Computed values

| crystal | space group | functional | result | lab value |
|---|---|---|---|---|
| intermetallic KPt2Zn4 | P4/mmm | r²SCAN | incompressibility 42 GPa | - |
| β-manganous sulfide | - | r²SCAN | crystallographic density Dx 3.40 g/cm3; energy above the lowest-energy combination of other phases -99 meV/atom; atomization energy per atom 4.21 eV per atom | density = 3.3 g/cm³ (β, cubic, 298 K); MnS (Fm-3m): cohesive energy = 4.009 eV per atom (298 K) |